{"formula": "Ba2MgCdAu4Zn2", "sg": "C222", "xc": "HSE06", "D(E) averaged from about 0.4 eV below to about 0.4 eV above E_F [states/eV per atom]": 0.398, "max. Γ phonon freq. (computed cell) [cm-1]": 228.8}
{"formula": "Co2MnNiB2", "sg": "Fmm2", "xc": "r²SCAN", "D(E) averaged from about 0.4 eV below to about 0.4 eV above E_F [states/eV per atom]": 0.363, "spin polarization ratio near the Fermi energy [%]": -31.05, "max. Γ phonon freq. (computed cell) [cm-1]": 574.3, "largest atomic spin magnetic moment [μB]": 3.186, "alloy formation enthalpy from the Fmmm parent compounds CoNiB and CoMnB [meV atom⁻¹]": -85.27}
{"formula": "Ti2Ru", "sg": "I4/mmm", "xc": "r²SCAN", "D(E) averaged from about 0.4 eV below to about 0.4 eV above E_F [states/eV per atom]": 0.969, "max. Γ phonon freq. (computed cell) [cm-1]": 341.4}
{"formula": "PbSe2", "sg": "Pa-3", "case": "on the lattice of PbS2", "xc": "PBEsol", "remark": "doubtful", "D(E) averaged from about 0.4 eV below to about 0.4 eV above E_F [states/eV per atom]": 0.461}
{"formula": "Pb3HgSn2Te6", "sg": "Amm2", "xc": "HSE06", "D(E) averaged from about 0.4 eV below to about 0.4 eV above E_F [states/eV per atom]": 0.164}
{"formula": "AlMg", "sg": "Pmmm", "xc": "PBEsol", "D(E) averaged from about 0.4 eV below to about 0.4 eV above E_F [states/eV per atom]": 0.413, "Drude plasma energy ħω_p averaged over directions [eV]": 9.446, "in-plane Drude plasma frequency [eV]": 9.718, "ω_p ∥ c [eV]": 8.878, "product of resistivity and electron mean free path, averaged over directions [10⁻¹⁶ Ω m²]": 7.260, "ρλ figure of merit for basal-plane transport [10⁻¹⁶ Ω m²]": 6.960}
{"formula": "MoHfS4", "sg": "C2/c", "xc": "r2SCAN+rVV10", "D(E) averaged from about 0.4 eV below to about 0.4 eV above E_F [states/eV per atom]": 0.431}
{"formula": "GaIn2Y6P3", "sg": "C2/m", "xc": "r²SCAN", "D(E) averaged from about 0.4 eV below to about 0.4 eV above E_F [states/eV per atom]": 0.440}